1. BaMo3Se3 in #176: r2SCAN bulk modulus B 60 GPa